Calculated properties

r2SCAN predicts that hexagonal niobium tungsten molybdenum telluride NbW2MoTe8 [P-6m2] has a density of states within about 0.4 eV of the Fermi level of 0.261 states/eV per atom.
optB88-vdW predicts that CoNi3Si8 [Pm-3m] (+1.5% biaxial strain in the (001) plane) (remark: doubtful) has a density of states within about 0.4 eV of the Fermi level of 0.181 states/eV per atom.
r2SCAN predicts that rhombohedral zirconium titanium niobium nitride ZrTi4Nb3N8 [R3m] has a density of states within about 0.4 eV of the Fermi level of 0.402 states/eV per atom.
LDA gives orthorhombic Al1 As6 B5 [Amm2] a density of states within about 0.4 eV of the Fermi level of 0.064 states/eV per atom.
PBE gives monoclinic hafnium zirconium carbide HfZrC2 [Cm] a density of states within about 0.4 eV of the Fermi level of 0.151 states/eV per atom.
LDA predicts that monoclinic vanadium iridium sulfide VIrS4 [P2_1/c] (under an applied pressure of 5 GPa) has a density of states within about 0.4 eV of the Fermi level of 0.577 states/eV per atom, a spin polarisation near the Fermi level of 10.22 % and a largest spin moment on one atom of 0.843 μB.
RPBE predicts that cubic SrVO3 [Pm-3m] (no spin) has a density of states within about 0.4 eV of the Fermi level of 0.344 states/eV per atom.
r2SCAN predicts that orthorhombic W-Ru compound WRu [Imma] has a density of states within about 0.4 eV of the Fermi level of 0.803 states/eV per atom and an energy relative to the R-3m order of -56.75 meV/atom.
PBEsol gives monoclinic W-Mo-Ir-Ag compound W4Mo2Ir3Ag3 [Pm] (-3% equibiaxial strain in (001)) a density of states within about 0.4 eV of the Fermi level of 0.618 states/eV per atom, an energy relative to the unstrained cell of 45.76 meV/atom and a mean in-plane stress, positive in tension of -15.76 GPa.
r2SCAN gives klockmannite copper monoselenide a density of states within about 0.4 eV of the Fermi level of 0.327 states/eV per atom.
PBE gives orthorhombic cadmium zinc oxide Cd5ZnO6 [Amm2] a density of states within about 0.4 eV of the Fermi level of 0.032 states/eV per atom.
rVV10 predicts that trigonal C1 Pb1 Si1 Sn1 [P3m1] has a density of states within about 0.4 eV of the Fermi level of 0.371 states/eV per atom.
r2SCAN predicts that monoclinic Ge5 Ni8 Si3 [Pm] (sheared by +3% between the [100] and [010] axes) has a density of states within about 0.4 eV of the Fermi level of 0.292 states/eV per atom.
r2SCAN gives TaNbMoP3 [Amm2] (-2% uniaxial strain along [100]) a density of states within about 0.4 eV of the Fermi level of 0.337 states/eV per atom, an energy relative to the unstrained cell of 6.092 meV/atom and a uniaxial stress, positive in tension of -6.606 GPa.
r2SCAN+rVV10 gives WTe3O12 [Pm] (on the lattice of WMo3O12) (remark: doubtful) a density of states within about 0.4 eV of the Fermi level of 0.213 states/eV per atom.
r2SCAN predicts that Ge2BiIn3Te8 [Pm] has a density of states within about 0.4 eV of the Fermi level of 0.479 states/eV per atom.
PBEsol gives trigonal Mg4 O8 Si1 W1 [P3m1] a density of states within about 0.4 eV of the Fermi level of 0.427 states/eV per atom.
PBE+D3(BJ) gives trigonal Nb4 S1 Se7 [P3m1] (-3% biaxial strain in (0001), no Poisson relaxation) a density of states within about 0.4 eV of the Fermi level of 0.671 states/eV per atom, an energy relative to the unstrained cell of 25.52 meV/atom and a mean in-plane stress, positive in tension of -6.757 GPa.
PBE+D3(BJ) predicts that Nb2WMoSe8 [Pmm2] (-2.25% uniaxial strain along [001], other dimensions held) (remark: doubtful: the average over energy may be far from the value at the Fermi level itself, and can even change the other way) has a density of states within about 0.4 eV of the Fermi level of 0.480 states/eV per atom.
LDA predicts that monoclinic Co1 Ge4 Ni7 Si4 [Pm] (-2% equibiaxial strain in (010)) has a density of states within about 0.4 eV of the Fermi level of 0.309 states/eV per atom.
GFN1-xTB (tight binding) gives monoclinic niobium titanium oxide NbTi3O8 [P2/m] (+0.5% equibiaxial strain in (010)) a density of states within about 0.4 eV of the Fermi level of 0.327 states/eV per atom, an energy relative to the unstrained cell of 0.268 meV/atom and a mean in-plane stress, positive in tension of 1.065 GPa.
r2SCAN+D3(BJ) gives monoclinic C1 Hf1 N1 Nb1 [C2] a density of states within about 0.4 eV of the Fermi level of 0.305 states/eV per atom and an energy relative to the R3m order of -2.472 meV/atom.
PBE gives Ru11Pt [Pmm2] (-0.75% uniaxial strain along [100]) a density of states within about 0.4 eV of the Fermi level of 0.904 states/eV per atom, an energy relative to the unstrained cell of 1.189 meV/atom and a uniaxial stress, positive in tension of -3.561 GPa.
LDA gives trigonal Se3 Sn2 Te5 W2 [P3m1] a density of states within about 0.4 eV of the Fermi level of 0.397 states/eV per atom.